{"formula": "WCl6 adsorbed on bare RuAl(110)", "case": "coverage 1.00 per nm², intact", "xc": "vdW-DF2", "remark": "the same calculation in r2SCAN+rVV10 missed its lab check; at best metastable, as a reacted form is lower in r2SCAN+rVV10", "E_ad (negative values indicate attraction to the surface) [eV]": -1.99}
{"formula": "RhCl(CO)₂ on O/Rh(111) at an O precoverage of 9.9 atoms/nm²", "case": "surface cell area 1.01 nm²", "xc": "rev-vdW-DF2", "remark": "this method missed its lab check on clean surfaces; the layer rearranges into a higher form than its reference, and a lower one may exist; the search may have missed a lower arrangement of the layer", "adsorption energy, with more negative values meaning stronger binding [eV]": -1.95, "E_ads − E_ads(clean surface), positive if weaker [eV]": 1.63}
{"formula": "BH₃ adsorbed on hydroxylated monoclinic HfO₂(1̄11) with 2.3 × 10¹⁴ terminal and 2.3 × 10¹⁴ bridging OH per cm²", "case": "molecular adsorbate, areal density 0.76 nm⁻²", "xc": "rev-vdW-DF2//r²SCAN+rVV10", "remark": "not checked against measurements; counts from the monomer, though the vapour can be largely dimers", "E_ad (negative values indicate attraction to the surface) [eV]": -1.87}
{"formula": "N₂ on bare, buckled-dimer Si₀.₅Ge₀.₅(100) with p(2×2) periodicity", "case": "molecular adsorbate, areal density 0.82 nm⁻²", "xc": "rev-vdW-DF2//r²SCAN+rVV10", "remark": "the same calculation in r2SCAN+rVV10 missed its lab check; one random arrangement of the alloy", "E_ad (negative values indicate attraction to the surface) [eV]": -0.17}
{"formula": "CO₂ adsorbed on Ru(0001) precovered with 1 ML H in fcc hollows", "case": "molecular adsorbate, areal density 0.99 nm⁻²", "xc": "r²SCAN+rVV10", "remark": "not checked against measurements", "E_ad (negative values indicate attraction to the surface) [eV]": -0.20}
{"formula": "IrF₆ adsorbed on the Ir (211) facet", "xc": "RPBE//rev-vdW-DF2", "remark": "the same calculation in rev-vdW-DF2 missed its lab check; some starts fell apart, so it may be short-lived", "adsorption energy, with more negative values meaning stronger binding [eV]": -1.76, "formation energy (reference species: Ir(s), HF(g), H₂(g)) [eV]": 4.20}
{"formula": "InMe3 adsorbed on Si(111), with one H on each top Si atom", "case": "molecular adsorbate, areal density 0.87 nm⁻²", "xc": "rev-vdW-DF2//r²SCAN+rVV10", "remark": "not checked against measurements", "E_ad (negative values indicate attraction to the surface) [eV]": -0.40}
{"formula": "Ti(CH3CH(CH3)O)4 adsorbed on Al-terminated Al3Ti(110)", "xc": "r²SCAN+rVV10//rev-vdW-DF2", "remark": "the same calculation in rev-vdW-DF2 missed its lab check", "adsorption energy, with more negative values meaning stronger binding [eV]": -3.49, "energy of formation from Ti(s), CH₄(g), H₂O(g) and H₂(g) [eV]": 1.60}
{"formula": "N2O adsorbed on hydroxylated α-Al2O3(0001), with 15.3 bridging OH per nm²", "case": "coverage 0.73 per nm², intact", "xc": "rev-vdW-DF2//r²SCAN+rVV10", "remark": "not checked against measurements", "E_ad (negative values indicate attraction to the surface) [eV]": -0.29}
{"formula": "Ir(Me-amd)(CO)2 adsorbed on Si-terminated IrSi(011) (axes b < a < c)", "case": "Me-amd: N,N'-dimethylacetamidinate", "xc": "RPBE//rev-vdW-DF2", "remark": "the same calculation in rev-vdW-DF2 missed its lab check", "adsorption energy, with more negative values meaning stronger binding [eV]": -1.42, "E_f [Ir(s)/CH₄(g)/NH₃(g)/H₂O(g)/H₂(g) references] [eV]": 8.27}
{"formula": "BH₂Br adsorbed on the Mo (110) facet", "xc": "rev-vdW-DF2", "remark": "this method missed its lab check; some starts fell apart, so it may be short-lived", "adsorption energy, with more negative values meaning stronger binding [eV]": -2.94, "formation energy E_f with respect to gaseous BH₃, HBr and H₂ [eV]": -3.79}
{"formula": "SiHCl₃ on α-cristobalite SiO₂(101) with 2.4 trimethylsiloxy and 2.4 OH groups per nm²", "case": "molecular adsorbate, areal density 0.61 nm⁻²", "xc": "r²SCAN+rVV10", "remark": "not checked against measurements; one of several forms of this termination", "E_ad (negative values indicate attraction to the surface) [eV]": -0.38}
{"formula": "Zr(NEtMe)4 adsorbed on bare Cu2O(111)", "case": "coverage 0.81 per nm², intact", "xc": "r²SCAN+rVV10", "remark": "not checked against measurements; the surface is metastable, as it has a lower form", "E_ad (negative values indicate attraction to the surface) [eV]": -3.37}
{"formula": "dicobalt hexacarbonyl tert-butylacetylene adsorbed on hydroxylated anatase TiO2(001), with 4.7 terminal OH per nm²", "case": "molecular adsorbate, areal density 0.78 nm⁻²", "xc": "rev-vdW-DF2//r²SCAN+rVV10", "remark": "not checked against measurements; the real surface's reconstruction is left out", "E_ad (negative values indicate attraction to the surface) [eV]": -0.88}
{"formula": "AlCl3 adsorbed on hydroxylated MgO(111), with 13.1 bridging OH per nm²", "case": "molecular adsorbate, areal density 1.09 nm⁻²", "xc": "r²SCAN+rVV10 in VASP", "remark": "not checked against measurements; counts from the monomer, though the vapour can be largely dimers", "E_ad (negative values indicate attraction to the surface) [eV]": -2.96}
{"formula": "HfCl₄/AlN(0001) with OH and H₂O on the top-layer Al atoms in a 3:1 ratio", "case": "molecular adsorbate, areal density 1.00 nm⁻²", "xc": "r²SCAN+rVV10", "remark": "not checked against measurements; the slab has an unscreened polarization field; the surface is metastable, as it has a lower form; at best metastable, as a reacted form is lower in r2SCAN+rVV10; a bond of the surface opens", "E_ad (negative values indicate attraction to the surface) [eV]": -2.22}
{"formula": "hexafluorobutadiene adsorbed on hydroxylated hexagonal La2O3(0001), with 10.0 OH per nm²", "case": "molecular adsorbate, areal density 0.83 nm⁻²", "xc": "RPBE-D3//r²SCAN+rVV10", "remark": "not checked against measurements; one of several forms of this termination; the surface is metastable, as it has a lower form; a bond of the surface opens", "E_ad (negative values indicate attraction to the surface) [eV]": -1.12}
{"formula": "clean p(2×2) Ge(100) with tilted (buckled) surface dimers and adsorbed NH₃", "case": "molecular adsorbate, areal density 0.78 nm⁻²", "xc": "RPA@PBEsol//r²SCAN+rVV10", "remark": "this method missed its lab check", "E_ad (negative values indicate attraction to the surface) [eV]": -1.05}
{"formula": "NH3 adsorbed on amorphous Si3N4 with 4.3 NH2 and 4.3 NH per nm²", "case": "coverage 0.86 per nm², intact", "xc": "RPA@PBEsol//r²SCAN+rVV10", "remark": "not checked against measurements; one small patch, and a learned potential made the glass; the surface is metastable, as it has a lower form", "E_ad (negative values indicate attraction to the surface) [eV]": -0.44}
{"formula": "trimethyl(pyrrolidino)silane adsorbed on 4H-SiC(0001), with one OH on each top Si atom", "case": "coverage 1.02 per nm², intact", "xc": "HSE06-D3//r²SCAN+rVV10", "remark": "not checked against measurements; an idealized termination", "E_ad (negative values indicate attraction to the surface) [eV]": -0.69}
{"formula": "H₂ on Al-terminated θ-CuAl₂(001) with 8.2 preadsorbed CH₃ per nm²", "case": "surface cell area 1.46 nm²", "xc": "RPBE//rev-vdW-DF2", "remark": "the same calculation in rev-vdW-DF2 missed its lab check on clean surfaces", "adsorption energy, with more negative values meaning stronger binding [eV]": 0.02, "E_ads − E_ads(clean surface), positive if weaker [eV]": 0.01}
{"formula": "WF6 adsorbed on Si-terminated tetragonal WSi2(112)", "xc": "r²SCAN+rVV10//rev-vdW-DF2", "remark": "the same calculation in rev-vdW-DF2 missed its lab check", "adsorption energy, with more negative values meaning stronger binding [eV]": -1.44, "formation energy (reference species: W(s), HF(g), H₂(g)) [eV]": -4.37}
{"formula": "H(ads) on bare Co(0001), atomic adsorption", "case": "areal density of adsorbates: 1.19 nm⁻²", "xc": "vdW-DF2", "remark": "the same calculation in r2SCAN+rVV10 missed its lab check", "E_ad (negative values indicate attraction to the surface) [eV]": -2.67, "adsorption energy using one-half the total energy of free H₂ as the zero [eV]": -0.22}
{"formula": "AlH2(EtCp) adsorbed on Al/Ir-terminated IrAl(110)", "xc": "RPBE//rev-vdW-DF2", "remark": "the same calculation in rev-vdW-DF2 missed its lab check; a bond is so stretched that an adsorbate may be little more than its pieces; a pose with a barely broken bond is lower; some starts fell apart, so it may be short-lived", "adsorption energy, with more negative values meaning stronger binding [eV]": -1.89, "formation energy (reference species: Al(s), CH₄(g), H₂(g)) [eV]": 6.77}
{"formula": "HfI₄ on C(100)-(2×1):H with one H per dimer carbon", "case": "molecular adsorbate, areal density 0.99 nm⁻²", "xc": "r²SCAN+rVV10", "remark": "not checked against measurements", "E_ad (negative values indicate attraction to the surface) [eV]": -0.54}
{"formula": "dicobalt hexacarbonyl tert-butylacetylene adsorbed on W(110), with half a layer of O in threefold hollows (2×1)", "case": "molecular adsorbate, areal density 0.59 nm⁻²", "xc": "r²SCAN+rVV10", "remark": "not checked against measurements; a bond of the surface opens", "E_ad (negative values indicate attraction to the surface) [eV]": -2.68}
{"formula": "PH3 adsorbed on Ni/Si-terminated NiSi(111)", "xc": "r²SCAN+rVV10//rev-vdW-DF2", "remark": "the same calculation in rev-vdW-DF2 missed its lab check", "adsorption energy, with more negative values meaning stronger binding [eV]": -0.96}
{"formula": "HCN adsorbed on Si-terminated tetragonal MoSi2(112)", "xc": "RPBE//rev-vdW-DF2", "remark": "the same calculation in rev-vdW-DF2 missed its lab check; the surface itself rearranges", "adsorption energy, with more negative values meaning stronger binding [eV]": -0.89, "formation energy E_f with respect to gaseous CH₄, NH₃ and H₂ [eV]": 2.31}
{"formula": "InCl₃ on NH-terminated TiN(111), with 1 ML NH in the next-layer N sites", "case": "molecular adsorbate, areal density 1.08 nm⁻²", "xc": "vdW-DF2", "remark": "not checked against measurements; an idealized termination; counts from the monomer, though the vapour can be largely dimers", "E_ad (negative values indicate attraction to the surface) [eV]": -1.28}
{"formula": "InMe3 adsorbed on hydroxylated monoclinic ZrO2(-111), with 4.5 bridging OH per nm²", "case": "molecular adsorbate, areal density 0.75 nm⁻²", "xc": "RPA+rSE@PBEsol//r²SCAN+rVV10", "remark": "not checked against measurements; a bond of the surface opens", "E_ad (negative values indicate attraction to the surface) [eV]": -1.28}
{"formula": "AlMe2Cl adsorbed on GaAs(100)-(2×2), ending in As-S pairs", "case": "molecular adsorbate, areal density 0.78 nm⁻²", "xc": "r²SCAN+rVV10", "remark": "not checked against measurements; counts from the monomer, though the vapour can be largely dimers", "E_ad (negative values indicate attraction to the surface) [eV]": -1.25}
{"formula": "Al(MeCp) adsorbed on Al/Sc-terminated Al3Sc(111)", "xc": "optB88-vdW//rev-vdW-DF2", "remark": "the same calculation in rev-vdW-DF2 missed its lab check", "adsorption energy, with more negative values meaning stronger binding [eV]": -1.82, "formation energy (reference species: Al(s), CH₄(g), H₂(g)) [eV]": 5.28}